First-principles data

HfW₂ (100) [Fd-3m]/BeO (10-10) [P6₃mc] interface, fit 3
functional: r2SCAN+rVV10 with HSE06 band edges
remark: this method failed a lab check: a barrier's change between two metals on one substrate
electron barrier height: 4.46 eV
hole barrier height: 5.13 eV

single-layer WSSe (S side down) on a Ti₃C₂Cl₂ electrode
functional: r2SCAN+rVV10 with HSE06 band edges
remark: this method failed a lab check: a barrier's change between two contacts, against spectra
electron barrier height: 0.622 eV
hole barrier height: 1.31 eV

Pd (111) [Fm-3m]/TiO₂ (101) [I4₁/amd] interface, fit 2
functional: r2SCAN+rVV10 with HSE06 band edges
remark: this method failed a lab check: a barrier's change between two metals on one substrate
electron barrier height: 0.410 eV
hole barrier height: 3.18 eV
measured: Pd on TiO2: Schottky barrier for electrons = 0.67 eV (initial value in air, before hydrogen exposure)

TmTl (100) [Pm-3m]/AgIn₅Se₈ (001) [P-42m] interface, fit 2
functional: r2SCAN+rVV10 with HSE06 band edges
remark: this method failed a lab check: a barrier's change between two metals on one substrate; 4f levels left out
electron barrier height: 0.328 eV
hole barrier height: 0.853 eV

SiO₂ (110) (rutile structure) with an Au (111) overlayer
functional: r2SCAN+rVV10 with HSE06 band edges
electron barrier height: 2.94 eV
measured: Au on SiO2 (amorphous): Schottky barrier for electrons = 4.1 eV (film, zero oxide field, internal photoemission)

V (111) [Im-3m]/InSe (0001) [P-6m2] interface
functional: r2SCAN+rVV10 with HSE06 band edges
remark: this method failed a lab check: a barrier's change between two metals on one substrate
electron barrier height: 0.651 eV
hole barrier height: 0.450 eV

P4/mbm Mo3B2(100) on Pa-3 MgSe2(110)
functional: r2SCAN+rVV10 with HSE06 band edges
remark: this method failed a lab check: a barrier's change between two metals on one substrate
electron barrier height: 1.24 eV
hole barrier height: 1.42 eV

monolayer MoSSe (S side down) on HfTe2
functional: r2SCAN+rVV10 with HSE06 band edges
remark: this method failed a lab check: a barrier's change between two contacts, against spectra
electron barrier height: 0.510 eV
hole barrier height: 1.44 eV

Fm-3m Cu(110) on R3c Ag3AsSe3(11-20)
functional: r2SCAN+rVV10 with HSE06 band edges
remark: this method failed a lab check: a barrier's change between two metals on one substrate
electron barrier height: 0.644 eV
hole barrier height: 0.702 eV

PdGe/AlGaAs₂ (110) Schottky junction
functional: r2SCAN with HSE06 band edges
remark: this method failed a lab check: a barrier's change between two contacts on one III–V crystal; this method failed a lab check: a barrier's change between two nitrides or other such compounds on Si or Ge
electron barrier height: 0.933 eV
hole barrier height: 0.806 eV

Pt (111) [Fm-3m]/InP (111)B [F-43m] interface
functional: r2SCAN+rVV10 with HSE06 band edges
remark: this method failed a lab check: a barrier's change between two metals on one substrate
electron barrier height: 0.110 eV
hole barrier height: 1.27 eV
measured: Pt on InP: Schottky barrier for electrons = 0.52 eV ((110) face, 300 K, n-type, chemically etched surface, I-V), Schottky barrier for holes = 0.72 eV (in air)

Nb₅Te₄ (100) [I4/m]/ZnTe (110) [F-43m] interface
functional: r2SCAN+rVV10 with HSE06 band edges
remark: this method failed a lab check: a barrier's change between two metals on one substrate
electron barrier height: 0.787 eV
hole barrier height: 1.25 eV

Fm-3m Ag(100) on I4/mmm Ca4P2O(001)
functional: r2SCAN+rVV10 with HSE06 band edges
remark: this method failed a lab check: a barrier's change between two metals on one substrate
electron barrier height: 0.475 eV
hole barrier height: 1.56 eV

TiAl₃ (112) [I4/mmm]/K₂Se (110) [Fm-3m] interface
functional: r2SCAN+rVV10 with HSE06 band edges
remark: this method failed a lab check: a barrier's change between two metals on one substrate
electron barrier height: 0.288 eV
hole barrier height: 2.67 eV

Co₂Si (101) [Pnma]/SrZn₂P₂ (0001) [P-3m1] interface
functional: r2SCAN+rVV10 with HSE06 band edges
remark: this method failed a lab check: a barrier's change between two metals on one substrate
electron barrier height: 0.435 eV
hole barrier height: 1.01 eV

Cmcm NbB(010) on F-43m InP(110)
functional: r2SCAN+rVV10 with HSE06 band edges
remark: this method failed a lab check: a barrier's change between two metals on one substrate
electron barrier height: 0.522 eV
hole barrier height: 0.859 eV

Au (100) [Fm-3m]/MgAl₂O₄ (100) [Fd-3m] interface, fit 3
functional: r2SCAN+rVV10 with HSE06 band edges
remark: this method failed a lab check: a barrier's change between two metals on one substrate
electron barrier height: 3.38 eV
hole barrier height: 3.89 eV

Sn (100) [I4₁/amd]/Sr₄As₂O (110) [I4/mmm] interface
functional: r2SCAN+rVV10 with HSE06 band edges
remark: this method failed a lab check: a barrier's change between two metals on one substrate
electron barrier height: 0.732 eV
hole barrier height: 1.02 eV

ScAl₃ (100) [Pm-3m]/GeTe (11-20) [R3m] interface
functional: r2SCAN+rVV10 with HSE06 band edges
remark: this method failed a lab check: a barrier's change between two metals on one substrate
electron barrier height: 0.476 eV

Tb on AlP(001)
functional: r2SCAN with HSE06 band edges
remark: this method failed a lab check: a barrier's change between two contacts on one III–V crystal; this method failed a lab check: a barrier's change between two nitrides or other such compounds on Si or Ge; 4f levels left out
electron barrier height: 0.176 eV
hole barrier height: 2.08 eV

NiGe/Si (110) Schottky junction
functional: r2SCAN with HSE06 band edges
electron barrier height: 0.570 eV
hole barrier height: 0.549 eV

P63/mmc Nb2AlC(10-10) on Pmc21 AlInN2(010) [wurtzite (10-10)]
functional: r2SCAN+rVV10 with HSE06 band edges
remark: this method failed a lab check: a barrier's change between two metals on one substrate
electron barrier height: 0.636 eV
hole barrier height: 1.88 eV

Y3Si5 on Ge(110)
functional: r2SCAN with HSE06 band edges
electron barrier height: 0.543 eV
hole barrier height: 0.110 eV

Fm-3m Ca(110) on F-43m BeTe(110)
functional: r2SCAN+rVV10 with HSE06 band edges
remark: this method failed a lab check: a barrier's change between two metals on one substrate
electron barrier height: 0.650 eV
hole barrier height: 1.73 eV

P6/mmm HfB2(0001) on Aem2 Bi2TeO5(100)
functional: r2SCAN+rVV10 with HSE06 band edges
remark: this method failed a lab check: a barrier's change between two metals on one substrate
electron barrier height: 1.73 eV
hole barrier height: 1.36 eV

PdSi (011) [Pnma]/CaTa₄O₁₁ (11-22) [P6₃22] interface
functional: r2SCAN+rVV10 with HSE06 band edges
remark: this method failed a lab check: a barrier's change between two metals on one substrate
electron barrier height: 0.479 eV
hole barrier height: 4.47 eV

ErSb/AlGaSb₂ (001) Schottky junction
functional: r2SCAN with HSE06 band edges
remark: this method failed a lab check: a barrier's change between two contacts on one III–V crystal; this method failed a lab check: a barrier's change between two nitrides or other such compounds on Si or Ge; 4f levels left out
electron barrier height: 0.827 eV
hole barrier height: 0.0211 eV

MoO₂ (100) [P4₂/mnm]/SiC₂N₄ (100) [Pn-3m] interface, fit 4
functional: r2SCAN+rVV10 with HSE06 band edges
remark: this method failed a lab check: a barrier's change between two metals on one substrate
electron barrier height: 3.53 eV
hole barrier height: 2.03 eV

Au (111) [Fm-3m]/RbSmSe₂ (10-14) [R-3m] interface, fit 2
functional: r2SCAN+rVV10 with HSE06 band edges
remark: this method failed a lab check: a barrier's change between two metals on one substrate; 4f levels left out
electron barrier height: 1.07 eV
hole barrier height: 1.44 eV

P4/mmm TiAlN2(001) [rock salt (100)] on R-3m Sr2NI(0001)
functional: r2SCAN+rVV10 with HSE06 band edges
remark: this method failed a lab check: a barrier's change between two metals on one substrate
electron barrier height: 0.549 eV
hole barrier height: 2.25 eV

Fm-3m TaN(100) on Ia-3 In2O3(100)
functional: r2SCAN+rVV10 with HSE06 band edges
remark: this method failed a lab check: a barrier's change between two metals on one substrate
electron barrier height: -0.426 eV
hole barrier height: 3.03 eV

P63/mmc Cr2AlC(0001) on Fm-3m ZrO2(111)
functional: r2SCAN+rVV10 with HSE06 band edges
remark: this method failed a lab check: a barrier's change between two metals on one substrate
electron barrier height: 1.22 eV
hole barrier height: 3.78 eV